Task: estimate the r2SCAN meta-GGA result for an In atom (bonded to 6 O; 3.52 Å from the defect) at interstitial H (charge +1; as a hydroxyl; nearest metals In at 2.4 Å, Zn at 2.5 Å, In at 2.6 Å, Zn at 2.9 Å and In at 3.2 Å) in amorphous In-Zn oxide (In:Zn = 5:1) (remark: not checked against measurements; a learned potential made the glass; without the cell's charged background, about 0.2 eV higher per unit of positive charge; with the core hole its sign may differ).
Answer: initial-state In 1s binding-energy shift (relative to its element's mean in the defect-free film) 0.29 eV and initial-state In 1s binding-energy shift (relative to the same atom without the defect) 0.02 eV

Task: estimate the CCSD(T)//ωB97X-D3(BJ) result for the gas-phase ion-pair formation e⁻ + SbHCl → SbH⁺ + Cl⁻ + e⁻ (remark: not checked against measurements).
Answer: thermochemical threshold energy at 0 K 8.15 eV

Task: estimate the RPBE result for the arsenic dangling bond backed by two gallium atoms in the vicinity of the interface of Al2O3 with arsenic-terminated GaAs(001) (0.7 Å into the GaAs from interface 1, the upper As-terminated (001) face of GaAs against Al2O3, total charge 0, reaction: As• + H2 → As-H + H) (remark: one path at one site in one model; a route with other bond changes is lower; the released atom ends up bonded, not free; not checked against measurements).
Answer: energy of the transition state relative to the neutral dangling bond alone and H2 in the gas 1.04 eV

Task: estimate the HSE06 on r²SCAN geometries result for an O atom (bonded to 3 In and 1 Ga; 2.83 Å from the defect) at an O vacancy (charge +2; the missing O was bonded to 3 In and 1 Zn; nearest metals In at 2.4 Å, In at 2.4 Å, In at 2.5 Å, Zn at 2.5 Å and Zn at 3.2 Å) in amorphous multicomponent oxide with In, Ga and Zn cations in a mole ratio of 4:1:1 (remark: such values missed their lab check; a learned potential made the glass).
Answer: quadrupole coupling C_Q of ¹⁷O -2.80 MHz

Task: estimate the HSE06 on r²SCAN geometries result for a Zn atom (bonded to 4 O at 1.89 to 2.00 Å) in amorphous multicomponent oxide with In, Ga and Zn cations in a mole ratio of 1:3:6 (defect-free, quenched sample 4) (remark: such values missed their lab check; a learned potential made the glass).
Answer: quadrupole coupling C_Q of ⁶⁷Zn -27.6 MHz

Task: estimate the HSE06 hybrid DFT result for interstitial nitrogen diffusion in cubic GaAs (path: the lowest for long-range travel, charge 0) (remark: the same calculation in r2SCAN missed its lab check).
Answer: migration volume (positive if pressure raises the barrier) 2.1 Å³, slope of the migration barrier with tensile biaxial strain in the (001) plane (minimum over orientations) -57 meV/%, slope of the migration barrier with tensile biaxial strain in the (001) plane (maximum over orientations) 81 meV/%, slope of the migration barrier with tensile strain under uniaxial stress along [110] (minimum over orientations) -33 meV/% and slope of the migration barrier with tensile strain under uniaxial stress along [110] (maximum over orientations) 48 meV/%

Q: What does B3LYP-D4/C-PCM give for the reaction of H3O⁺(aq) with the SiO2 model cluster SiF3-OSi(OH)3 that hydrolyzes the Si–O bond (3 further explicit waters, etchant at 1 mol/L, associative path) (remark: this method missed its lab check; probably too high, as the hydronium must stay beside the bond)?
A: The Gibbs energy rise at 25 °C (between the two points that set ωB97M-V's barrier) is 62.5 kJ/mol.

Q: What does RPBE//rev-vdW-DF2 give for BH3* → BH2* + H* on Mo(111)?
A: The activation barrier from the adsorbed reactant is 0.27 eV and the energy of the transition state relative to the gas-phase reactant is -2.02 eV.

Q: What does HSE06 hybrid DFT give for a boron atom occupying a silicon lattice site neighboring a nitrogen atom occupying an oxygen lattice site in alpha-quartz SiO2 (P3_221) (charge 0, spin 1, about C1 symmetry, nucleus: O with 1 B at 1.42 Å and 1 Si at 1.60 Å, 2.43 Å from the atom with the most spin) (remark: the ground state is unsure; HSE06, which gave the structure, may spread the hole too far)?
A: The net p spin on the atom (in its PAW sphere) is 0.027 electrons.

Q: What does transition-state theory on rev-vdW-DF2//r²SCAN+rVV10 give for the reaction Ga(CH3)3(g) → Ga(CH3)2* + CH3* (dissociative adsorption; Ga(CH3)2 goes to the P atom and CH3 to the In atom) at two bonded surface atoms (bare In and bare P) on clean InP(110) (1.47 nm² cell) (remark: r2SCAN+rVV10 missed its lab check on barriers)?
A: The log10 of the rate of crossing the barrier in s⁻¹ (from the gas at 1 Torr, per free site, 400 °C) is 4.3, the log10 of the rate of crossing the barrier in s⁻¹ (from the gas at 1 Torr, per free site, 550 °C) is 3.6, the log10 of the rate of crossing the barrier in s⁻¹ (from the gas at 1 Torr, per free site, 700 °C) is 3.1, the log10 of the rate constant of crossing the barrier in s⁻¹ (from the adsorbed state, 400 °C) is 9.4, the log10 of the rate constant of crossing the barrier in s⁻¹ (from the adsorbed state, 550 °C) is 9.9 and the log10 of the rate constant of crossing the barrier in s⁻¹ (from the adsorbed state, 700 °C) is 10.3.

Q: What does HSE06 hybrid DFT give for N on O's site in MgO (Fm-3m) (in its lowest form at each charge) (remark: the supercell may bias an open shell's anisotropy; not checked against measurements)?
A: The slope of the formation energy with tensile biaxial strain in the (001) plane (charge +1, Fermi level at the valence band top) is -63 meV/%, the slope of the formation energy with tensile strain under uniaxial stress along [110] (charge +1, Fermi level at the valence band top, minimum over orientations) is -54 meV/% and the slope of the formation energy with tensile strain under uniaxial stress along [110] (charge +1, Fermi level at the valence band top, maximum over orientations) is -5 meV/%.

Task: estimate the r²SCAN on r²SCAN+rVV10 geometries result for 2H-MoS2 (space group P63/mmc) with V replacing 2% of the Mo atoms (3.7×10²⁰ cm⁻³) (bulk layered crystal, periodic array of neutral dopants, at the undoped r2SCAN+rVV10 lattice) (remark: not checked against measurements).
Answer: change from spin-orbit coupling in the Fermi level's depth in the band (undoped host with as many holes in rigid bands) 0.000 eV

Task: estimate the r²SCAN ΔSCF on r²SCAN+rVV10 geometries result for an O atom (bonded to 3 Ir of the surface) of reacted O3 (split into O2 (on Ir) and O (on Ir)) on Ir(111) with a quarter monolayer of O adsorbed at fcc hollows in a (2×2) pattern (coverage 0.98 per nm²) (remark: other products may be lower).
Answer: core-level O 1s binding energy (from the Fermi level, calibrated to one measured line) 530.07 eV

Task: estimate the r²SCAN+rVV10 result for the ligand transfer F* + BCl3 → Cl* + BFCl2, which hands Cl to a top Al atom (originally bonded to 3 O and 3 F) on fluorinated α-Al2O3(0001), with 15.3 F per nm² (1.37 nm² cell).
Answer: zero-point correction to the activation barrier (from the adsorbed state) -0.02 eV, zero-point correction to the transition-state energy (relative to the separated reactants) -0.01 eV and zero-point correction to the adsorption energy before reaction 0.01 eV

Task: estimate the r²SCAN on r²SCAN+rVV10 geometries result for a free-standing (100) film of 6 cation layers cut from polar orthorhombic (Pca21) Hf0.5Zr0.5O2 (polar axis c, Hf and Zr in alternate planes, 1×2 cell, bare, doped with 2 N for O and 1 O vacancy per 51 Å² cell, dopants in the second cation layer at the face with the lower vacuum level before doping) (remark: not checked against measurements).
Answer: solution energy (taking up NH3 and giving off H2O) 3.095 eV per N and change on doping in the vacuum-level step (face with the higher vacuum level before doping minus face with the lower vacuum level before doping) -0.20 eV

Q: What does transition-state theory with Eckart tunneling on ωB97M-V//ωB97X-D3(BJ) give for the gas-phase reaction SiCl3(CH2CH2CH3) + HOSiH2OSiH2OH → SiCl2(CH2CH2CH3)(OSiH2OSiH2OH) + HCl (second reactant: a molecular model of a pair of neighbouring silanols; surface modeled: silica) (remark: not checked against measurements; a proton relay through the neighboring OH wasn't searched, and can be far lower; part of the path wasn't followed, so the barrier may be higher)?
A: The log10 of the reaction probability per collision (100 °C, high-pressure limit) is -14.7, the log10 of the reaction probability per collision (200 °C, high-pressure limit) is -13.2, the log10 of the reaction probability per collision (300 °C, high-pressure limit) is -12.1 and the log10 of the reaction probability per collision (400 °C, high-pressure limit) is -11.4.

Q: What does ωB97M-V//ωB97X-D3(BJ) give for the gas-phase dissociative electron attachment e⁻ + MnCp(NH2) → Mn(NH2) + Cp⁻ (remark: not checked against measurements; a ground state's spin is unsure)?
A: The thermochemical threshold energy at 0 K is 1.70 eV.

Task: estimate the ωB97M-V//ωB97X-D3(BJ) result for the gas-phase dissociative ionization e⁻ + Ru(C2H4)(CO)4 → Ru(C2H4)(CO)3⁺ + CO + 2 e⁻ (remark: not checked against measurements; far from the other functionals).
Answer: thermochemical threshold energy at 0 K 8.38 eV

Q: What does LC-ωPBE-D3(BJ)/SMD//B3LYP-D4 give for Si-H cleavage by OH⁻(aq) in SiH2F-H (3 further explicit waters, etchant at 1 mol/L, associative path) (remark: this method missed its lab check; the change with temperature is unreliable)?
A: The log10 of the Eyring rate per bond in s⁻¹ (80 °C, 1 mol/L of etchant) is 3.8.

Q: What does LAK on r²SCAN geometries give for an O atom (bonded to 3 In and 1 Ga; 3.58 Å from the defect) at an O vacancy (charge 0; the missing O was bonded to 3 In; nearest metals In at 1.9 Å, In at 1.9 Å, In at 2.0 Å, Ga at 3.5 Å and In at 3.8 Å) in amorphous In-Ga-Zn oxide (In:Ga:Zn = 3:1:1) (remark: such values missed their lab check; a learned potential made the glass)?
A: The quadrupole coupling C_Q of ¹⁷O is 2.44 MHz.

Q: What does ωB97M-V without VV10//ωB97X-D3(BJ) give for gaseous LaO (name: lanthanum monoxide) (remark: not checked against measurements)?
A: The mean static electronic polarizability is 28.7 Å³.

Q: What does r2SCAN meta-GGA give for a phosphorus atom occupying an oxygen lattice site in monoclinic HfO2 (on the O site with 3 Hf neighbours at a mean 2.08 Å, net spin 0 μB at charge +3 and 1 μB at charge +2, in a metastable form at charge +3) (remark: it has rearranged away from the named sites; one charge is never the lowest (negative U); one vibration describes it poorly; such barriers missed their lab check, and real ones can be far lower)?
A: The classical capture barrier from the configuration-coordinate curves (electron capture at charge +3) is 0.58 eV and the Marcus capture barrier (electron capture at charge +3) is 0.09 eV.

Task: estimate the r²SCAN+rVV10 result for the reaction N-H* + Ru(tmm)(CO)3 → N-Ru(CO)3(tmm·H)* (Ru(tmm)(CO)3 = tricarbonyl(trimethylenemethane)ruthenium) at a full inhibitor layer of hexafluoroacetylacetone (enol) (bound by Hhfac + NH2* → C5HO2F6* + NH3; 1.7 per nm²) on a-Si3N4 with 4.3 NH2/nm² and 4.3 NH/nm² (1.16 nm² cell) (remark: not checked against measurements; its edge-sharing tetrahedra may be unusually reactive; one patch of a glass that a learned potential made; the slab has a lower form).
Answer: reaction energy (from the separated reactants to the adsorbed products) 0.97 eV

Q: What does scalar-relativistic ωB97M-V give for an isolated Ar⁰–Co⁰ atom pair (lowest electronic state found, relative to the separate atoms) (remark: not checked against measurements)?
A: The interaction energy (1.8 Å apart) is 2.615 eV, the interaction energy (2 Å apart) is 1.458 eV, the interaction energy (2.2 Å apart) is 0.889 eV, the interaction energy (2.4 Å apart) is 0.649 eV, the interaction energy (2.6 Å apart) is 0.439 eV and the interaction energy (2.8 Å apart) is 0.268 eV.

Task: estimate the r²SCAN+rVV10 result for the reaction Zn* + 2 F* + 2 SiI4(g) → Zn vacancy + ZnI2(g) + 2 SiFI3(g) at a top Zn atom (originally bonded to 4 F and 1 O) on fluorinated wurtzite ZnO (10-10) surface with an F coverage of 11.9 nm⁻² (1.34 nm² cell) (remark: this method missed its lab check on which materials etch; the surface is metastable, as it has a lower form).
Answer: overall reaction energy per atom removed -0.22 eV

Task: estimate the ωB97X-D3(BJ) result for gaseous TiHCl2⁺ (singlet, cation of: dichlorohydridotitanium) (remark: a ground state's spin is unsure).
Answer: Hirshfeld charge on the Ti atom 0.89 e, Hirshfeld charge on the H atom -0.02 e and Hirshfeld charge on each Cl atom 0.07 e

Task: estimate the transition-state theory on optB88-vdW//r²SCAN+rVV10 result for the reaction [C5H4N]* + MoF6 → F* + [C5H4N]MoF5* at a full inhibitor layer of pyridine (bound by pyridine → C5H4N* + ½ H2; 4.7 per nm²) on W(110) (clean surface) (1.48 nm² cell, gas at 10 Pa) (remark: not checked against measurements; each molecule is taken to wait as the bound ion; no saddle was found; the adsorbed precursor is ionized, so this holds only at about one per cell; the product can fall back, so it assumes a further step that takes 1 s; the products lie above the transition state; with estimated vibrations).
Answer: log10 of the net rate per site in s⁻¹, ignoring competing reactions (250 °C) -10.5, log10 of the net rate per site in s⁻¹, ignoring competing reactions (400 °C) -8.4 and log10 of the net rate per site in s⁻¹, ignoring competing reactions (550 °C) -7.3

Task: estimate the transition-state theory on optB88-vdW//r²SCAN+rVV10 result for the reaction Hf(NEtMe)4 → C12H31HfN4* + H* (by C-H scission; Hf(NEtMe)4 = tetrakis(ethylmethylamido)hafnium) at a full inhibitor layer of ethanol (bound by EtOH → C2H5O* + ½ H2; 5.7 per nm²), less one molecule per cell, on Ru(0001) (clean surface) (1.57 nm² cell, gas at 10 Pa) (remark: not checked against measurements; assumes that the H is carried off; with estimated vibrations).
Answer: log10 of the net rate per site in s⁻¹, ignoring competing reactions (150 °C) -5.6, log10 of the net rate per site in s⁻¹, ignoring competing reactions (250 °C) -5.8 and log10 of the net rate per site in s⁻¹, ignoring competing reactions (350 °C) -6.0

Task: estimate the LAK on r²SCAN geometries result for a Ga atom (bonded to 4 O at 1.78 to 1.92 Å) in amorphous multicomponent oxide with In, Ga and Zn cations in a mole ratio of 4:2:3 (defect-free, quenched sample 4) (remark: such values missed their lab check; a learned potential made the glass).
Answer: quadrupole coupling C_Q of ⁷¹Ga -25.2 MHz

Q: What does ωB97M-V/C-PCM//B3LYP-D4 give for the aqueous-phase Si-H cleavage reaction between HF and the Si(SiH3)F2-H cluster representing silicon (3 further explicit waters, etchant at 1 mol/L, associative path) (remark: this method missed its lab check; the change with temperature is unreliable)?
A: The log10 of the Eyring rate per bond in s⁻¹ (80 °C, 1 mol/L of etchant) is 3.0.

Q: What does PBEsol (partly with r²SCAN force constants) + T-matrix and Boltzmann transport give for chlorine at an interstitial site in 3C-SiC (charge +1, no free-carrier scattering) (remark: the same calculation in r2SCAN missed its lab check on dopants that give free carriers; the defect's scattering is probably a little low; may not be converged in the phonon mesh; from a small supercell, whose images affect the defect strongly)?
A: The lattice thermal conductivity at 300 K (1e17 defects/cm³) is 481 W/(m K), the lattice thermal conductivity at 300 K (1e18 defects/cm³) is 466 W/(m K), the lattice thermal conductivity at 300 K (1e19 defects/cm³) is 384 W/(m K), the lattice thermal conductivity at 300 K (1e20 defects/cm³) is 219 W/(m K) and the lattice thermal conductivity at 300 K (1e21 defects/cm³) is 98.1 W/(m K).

Q: What does a collision-limit estimate on ωB97M(2)//PBE0-D3(BJ) give for the gas-phase reaction SiMe3(GeH3) → SiMe3 + GeH3 (remark: not checked against measurements)?
A: The log10 of an upper bound on the high-pressure rate constant in s⁻¹ (200 °C) is -16.9, the log10 of an upper bound on the high-pressure rate constant in s⁻¹ (300 °C) is -10.8 and the log10 of an upper bound on the high-pressure rate constant in s⁻¹ (400 °C) is -6.5.